Computed values

Formula & Symmetry & Method & Mean Bader basin volume (Cs) [Å³] & Mean Bader basin volume (Sr) [Å³] & Mean Bader basin volume (Br) [Å³] \\
\hline
Cs4Sr3Br10 & I4/mmm & r²SCAN+rVV10 & 43.8 & 18.3 & 46.0 \\